Calculated properties

r2SCAN on HSE06 geometries predicts that the (Sc_Zr–Sc_Zr) defect complex in monoclinic ZrO₂ (P2₁/c) (charge -1, spin 1/2, about C1 symmetry, nucleus: O with 2 Zr at 2.02 to 2.05 Å and 1 Sc at 2.15 Å, 2.76 Å from the atom with the most spin) (remark: this charge is never the stable one; in a test radical the isotropic part was over 25% off the all-electron value) has an a_iso(¹⁷O) of -4.92 MHz and an anisotropic part b of the ¹⁷O hyperfine interaction (A∥ = a_iso + 2b) of -5.67 MHz. DD-PBE0 on HSE06 geometries predicts that the (Sc_Mg–Hᵢ) defect complex in rock-salt MgO (charge +1, spin 1/2, about C3v symmetry, nucleus: O with 1 H at 1.98 Å, 5 Mg at 2.08 to 2.23 Å and 1 Sc at 2.13 Å, 1.98 Å from the atom with the most spin, mean of 3 alike) (remark: this charge is never the stable one) has an a_iso(¹⁷O) of -59.0 MHz, an anisotropic part b of the ¹⁷O hyperfine interaction (A∥ = a_iso + 2b) of -16.6 MHz, a ¹⁷O NQCC of 0.40 MHz and a ∫(ρ↑ − ρ↓) dV over the atom's Voronoi cell of 0.095 electrons. DD-PBE0 on HSE06 geometries predicts that the (Al_Hf–Liᵢ) defect complex in monoclinic HfO₂ (P2₁/c) (charge +1, spin 1/2, about C1 symmetry, nucleus: O with 1 Al at 1.90 Å, 1 Li at 2.08 Å and 2 Hf at 2.08 to 2.17 Å, 2.63 Å from the atom with the most spin) has an a_iso(¹⁷O) of -2.35 MHz, an anisotropic part b of the ¹⁷O hyperfine interaction (A∥ = a_iso + 2b) of -2.66 MHz, a ¹⁷O NQCC of 1.49 MHz and a ∫(ρ↑ − ρ↓) dV over the atom's Voronoi cell of 0.014 electrons. PBEsol on HSE06 geometries predicts that Li_Al in α-Al₂O₃ (R3̄c) (charge -1, spin 1/2, about C1 symmetry, nucleus: O with 3 Al at 1.79 to 1.90 Å and 1 Li at 1.90 Å, 2.95 Å from the atom with the most spin) has an a_iso(¹⁷O) of -2.55 MHz, an anisotropic part b of the ¹⁷O hyperfine interaction (A∥ = a_iso + 2b) of -7.42 MHz, a ¹⁷O NQCC of 2.57 MHz and a ∫(ρ↑ − ρ↓) dV over the atom's Voronoi cell of 0.045 electrons. PBEsol on HSE06 geometries predicts that the (Al_Hf–N_O) defect complex in ordered Hf₀.₅Zr₀.₅O₂ (Pc) (polar orthorhombic phase, Hf and Zr in alternate (001) planes, charge +3, spin 1/2, on the O site with 2 Hf and 1 Zr at a mean 2.11 Å, about C1 symmetry, nucleus: O with 1 N at 1.34 Å and 2 Zr at 2.22 to 2.32 Å, 1.34 Å from the atom with the most spin) has an a_iso(¹⁷O) of -6.17 MHz, an anisotropic part b of the ¹⁷O hyperfine interaction (A∥ = a_iso + 2b) of -22.6 MHz, a ¹⁷O NQCC of -12.0 MHz and a ∫(ρ↑ − ρ↓) dV over the atom's Voronoi cell of 0.133 electrons. PBEsol on HSE06 geometries gives the (Al_Y–Hᵢ) defect complex in cubic Y₂O₃ (Ia3̄) (charge 0, spin 1/2, on the Y site with 6 O at a mean 2.28 Å, about C1 symmetry, nucleus: O with 4 Y at 2.25 to 2.29 Å, 2.59 Å from the atom with the most spin) (remark: this charge is never the stable one) an a_iso(¹⁷O) of -9.54 MHz, an anisotropic part b of the ¹⁷O hyperfine interaction (A∥ = a_iso + 2b) of -7.25 MHz, a ¹⁷O NQCC of -0.81 MHz and a ∫(ρ↑ − ρ↓) dV over the atom's Voronoi cell of 0.045 electrons. DD-PBE0 on HSE06 geometries predicts that the (Al_Ge–Si_Ge) defect complex in tetragonal GeO₂ (charge 0, spin 1/2, about Cs symmetry, nucleus: O with 1 Si at 1.94 Å, 1 Al at 2.01 Å and 1 Ge at 2.02 Å, with the most spin) has an a_iso(¹⁷O) of -56.1 MHz, an anisotropic part b of the ¹⁷O hyperfine interaction (A∥ = a_iso + 2b) of -123 MHz, a ¹⁷O NQCC of -11.4 MHz and a ∫(ρ↑ − ρ↓) dV over the atom's Voronoi cell of 0.802 electrons. DD-PBE0 on HSE06 geometries predicts that the (Mg_Si–S_O) defect complex in α-quartz SiO₂ (P3₂21) (charge -1, spin 1/2, about C1 symmetry, nucleus: O with 2 Si at 1.61 to 1.62 Å, 3.17 Å from the atom with the most spin) has an a_iso(¹⁷O) of -11.3 MHz, an anisotropic part b of the ¹⁷O hyperfine interaction (A∥ = a_iso + 2b) of -2.42 MHz, a ¹⁷O NQCC of -5.62 MHz and a ∫(ρ↑ − ρ↓) dV over the atom's Voronoi cell of 0.021 electrons.